| formula | space group | case | measured | functional | remark | result |
|---|---|---|---|---|---|---|
| MnFe$_3$ | Pm$\bar{3}$m | - | - | DFT (LDA) | doubtful | DOS near E$_F$ (about ±0.4 eV) 1.522 states/eV per atom; Hill shear modulus 180.6 GPa; isotropic Young's modulus in the Voigt–Reuss–Hill (VRH) scheme 460.9 GPa; maximum zone-centre vibrational frequency of the computational cell 208.8 cm-1; alloy formation energy referenced to the Fm$\bar{3}$m phases of iron and manganese -23.50 meV atom⁻¹; Hill-averaged Poisson ratio 0.276 |
| MgMoO4 | Cmcm | - | - | DFT (PBEsol) | doubtful | electron effective mass m* 3.11 m0 |
| Y$_2$Sc$_4$AlN$_7$ | Imm2 | - | - | DFT (PBE) | - | lattice constant a 3.233 Å; unit cell dimension b 4.634 Å; lattice parameter c 22.69 Å; ρ$_{calc}$ 4.715 g/cm3; nearest-neighbor distance averaged over all atoms 2.240 Å; average distance between Y and its 6 nearest neighbours 2.340 Å |
| KZn2Ga2 | P4/nmm | - | - | DFT (LDA) | - | ΔH$_f$ 0.01 eV per atom |
| pyrite-type SiP$_2$ | - | - | - | optB86b-vdW | doubtful: it includes the strain energy of another functional's geometry | ΔH$_f$ -0.16 eV per atom |
| TaWMoSi$_6$ | Fmm2 | neutral missing Si atom (next to 1 Mo, 5 Si, 3 Ta and 1 W), 27-atom supercell | - | BLYP | doubtful: the average over energy may be far from the value at the Fermi level itself, and can even change the other way | DOS near E$_F$ (about ±0.4 eV) 0.377 states/eV per atom |
| rhombohedral In$_2$O$_3$(0001) slab | - | film thickness 14.6 Å | - | DFT (PBEsol) | - | nearest-neighbor distance averaged over all atoms 2.093 Å; slab thickness between the outermost nuclei 12.31 Å; minimum interatomic distance 1.988 Å |
| SnGe$_2$SeTe$_2$ | P3m1 | - | - | DFT (PBE) | - | calculated energy band gap 0.37 eV |
| WC-type TaC(11$\bar{2}$0) slab | - | film thickness 9.1 Å | TaC (Fm-3m): work function = 3.8 eV | DFT (LDA) | - | work function Φ 4.38 eV |
| InTaO$_4$ | - | (001) slab, around 8 angstroms thick, outermost oxygen swapped out for selenium | - | revTPSS | - | conduction band minimum below the vacuum level 5.46 eV |
| ilmenite-type NaBiO$_3$ | - | - | - | MACE-MPA-0+D3(BJ) (machine-learned potential) | - | ΔH$_f$ -1.40 eV per atom |
| Y$_2$O$_2$Se | I4/mmm | - | - | DFT (PBE) | - | calculated energy band gap 2.19 eV |